1. NaScVBr6 (P-31c): r2SCAN+U+rVV10 valence band effective density of states N_v at 300 K 9.7e+20 cm^-3, E(VB) − E(VB−1) in the spin channel of the valence-band maximum 0.00 eV, separation of the valence-band edges of the two spin channels 1.45 eV
2. trigonal NiInGaF6 (P312, #149): r2SCAN+U onset of opposite-spin states below the top of the valence band 0.09 eV, onset of opposite-spin states above the bottom of the conduction band 0.37 eV